First-principles data

Si: silicon with 1 As, 1 F and 2 H added, and 2 Si removed, structure 04bc96 was studied in PBEsol, where its energy from the start equals -1.07 eV.
HfO2: monoclinic HfO2 with 1 Ti and 2 H added, and 1 Hf removed, structure d95973 was studied in PBEsol, where its energy from the start equals -0.58 eV.